Calculated properties

[transition-state theory on r²SCAN+rVV10] Mo (110), bare, reaction TaCl5 → TaCl4* + Cl* at a full inhibitor layer of butanethiol (bound by BuSH → C4H9S* + ½ H2; 5.9 per nm²), 1.54 nm² cell, gas at 10 Pa (remark: not checked against measurements; from a constrained structure, not a true saddle; its electronic state is in doubt; the final products' energy is unknown; the inhibitors move aside, over an unknown barrier; the top may be a constrained point on the way into the layer; with estimated vibrations): log10(r_net / s⁻¹) per site at 250 °C, competing reactions neglected = -24.7, log10(r_net / s⁻¹) per site at 400 °C, competing reactions neglected = -19.4, log10(r_net / s⁻¹) per site at 550 °C, competing reactions neglected = -16.0
[transition-state theory on ωB97M-V//r²SCAN+rVV10] a-SiO2 (4.1 OH/nm²), reaction O-H* + HfCl4 → O-HfCl3* + HCl at a full inhibitor layer of (3-aminopropyl)triethoxysilane (bound by APTES + H* → SiC7H18NO2* + C2H6O; 1.4 per nm²), less one molecule per cell,, 1.45 nm² cell, gas at 10 Pa (remark: not checked against measurements; one patch of a glass that a learned potential made; the slab has a lower form; with estimated vibrations): log10(r_net / s⁻¹) per site at 150 °C, competing reactions neglected = 2.7, log10(r_net / s⁻¹) per site at 250 °C, competing reactions neglected = 4.0, log10(r_net / s⁻¹) per site at 350 °C, competing reactions neglected = 4.1
[transition-state theory on r²SCAN+rVV10] Ru (0001), bare, reaction [C6H17N2Si]* + HfCp(OMe)3 → OMe* + [C6H17N2Si]Hf(C5H5)(OMe)2* (HfCp(OMe)3 = (cyclopentadienyl)trimethoxohafnium) at a full inhibitor layer of bis(dimethylamino)dimethylsilane (bound by SiMe2(NMe2)2 → SiC6H17N2* + ½ H2; 1.9 per nm²), 1.57 nm² cell, gas at 10 Pa (remark: not checked against measurements; from a constrained structure, not a true saddle; the final products' energy is unknown; with estimated vibrations): log10(r_net / s⁻¹) per site at 150 °C, competing reactions neglected = -27.1, log10(r_net / s⁻¹) per site at 250 °C, competing reactions neglected = -23.1, log10(r_net / s⁻¹) per site at 350 °C, competing reactions neglected = -20.3
[transition-state theory on rev-vdW-DF2//r²SCAN+rVV10] W (110), bare, reaction HfCp(NMe2)3 → C11H22HfN3* + H* (by C-H scission; HfCp(NMe2)3 = (cyclopentadienyl)tris(dimethylamido)hafnium) at a full inhibitor layer of butylamine (bound by BuNH2 → C4H10N* + ½ H2; 6.1 per nm²), 1.48 nm² cell, gas at 10 Pa (remark: not checked against measurements; from a constrained structure, not a true saddle; the final products' energy is unknown; the inhibitors move aside, over an unknown barrier; with estimated vibrations): log10(r_net / s⁻¹) per site at 150 °C, competing reactions neglected = -98.4, log10(r_net / s⁻¹) per site at 250 °C, competing reactions neglected = -81.0, log10(r_net / s⁻¹) per site at 350 °C, competing reactions neglected = -69.1
[transition-state theory on r²SCAN+rVV10] O-terminated TiN(111) with 1 ML O on the sites of the next N layer and H on 1/3 of the O atoms, reaction O-H* + HfCl4 → O-HfCl3* + HCl at a full inhibitor layer of trimethoxy(propyl)silane (bound by Si(nPr)(OMe)3 + H* → SiC5H13O2* + CH4O; 1.8 per nm²), 1.62 nm² cell, gas at 10 Pa (remark: not checked against measurements; an unconfirmed saddle; other bonds change too; the separated products may be too high; with estimated vibrations): log10(r_net / s⁻¹) per site at 150 °C, competing reactions neglected = -1.5, log10(r_net / s⁻¹) per site at 250 °C, competing reactions neglected = -1.6, log10(r_net / s⁻¹) per site at 350 °C, competing reactions neglected = -1.6
[transition-state theory on optB88-vdW//r²SCAN+rVV10] Cu (111), bare, reaction RuCp2 → C10H9Ru* + H* (by C-H scission; RuCp2 = bis(cyclopentadienyl)ruthenium) at a full inhibitor layer of pyridine (bound by pyridine → C5H4N* + ½ H2; 4.7 per nm²), 1.48 nm² cell, gas at 10 Pa (remark: not checked against measurements; from a constrained structure, not a true saddle; the final products' energy is unknown; the inhibitors move aside, over an unknown barrier; with estimated vibrations): log10(r_net / s⁻¹) per site at 150 °C, competing reactions neglected = -46.6, log10(r_net / s⁻¹) per site at 250 °C, competing reactions neglected = -37.6, log10(r_net / s⁻¹) per site at 350 °C, competing reactions neglected = -31.5
[transition-state theory on optB88-vdW//r²SCAN+rVV10] amorphous Si3N4 with surface densities of 4.3 NH2 and 4.3 NH per nm², reaction N-H* + Ru(PhEt)(Et-chd) → N-Ru(Et-chd)(PhEt·H)* (Ru(PhEt)(Et-chd) = (1-ethyl-1,4-cyclohexadiene)(ethylbenzene)ruthenium) at a full inhibitor layer of acetic acid (bound by AcOH + NH2* → C2H3O2* + NH3; 4.3 per nm²), less one molecule per cell,, 1.16 nm² cell, gas at 10 Pa (remark: not checked against measurements; a spectator ligand has slipped on or left its metal; an unconfirmed saddle; crowded by its periodic images; its edge-sharing tetrahedra may be unusually reactive; one patch of a glass that a learned potential made; the product can fall back, so it assumes a further step that takes 1 s; the slab has a lower form; with estimated vibrations): log10(r_net / s⁻¹) per site at 150 °C, competing reactions neglected = -22.7, log10(r_net / s⁻¹) per site at 250 °C, competing reactions neglected = -21.3, log10(r_net / s⁻¹) per site at 350 °C, competing reactions neglected = -20.4
[transition-state theory on rev-vdW-DF2//r²SCAN+rVV10] a-Al2O3 (7.2 OH/nm²), reaction O-H* + SiMe3(NEt2) → O-SiMe3* + HNEt2 (SiMe3(NEt2) = (diethylamino)trimethylsilane), 1.11 nm² cell, gas at 10 Pa (remark: this method missed its lab check on sticking probabilities; one patch of a glass that a learned potential made; the slab has a lower form): log10(r_net / s⁻¹) per site at 150 °C, competing reactions neglected = -4.1, log10(r_net / s⁻¹) per site at 250 °C, competing reactions neglected = -4.0, log10(r_net / s⁻¹) per site at 350 °C, competing reactions neglected = -4.0, log10(r_net / s⁻¹) per site at 450 °C, competing reactions neglected = -3.9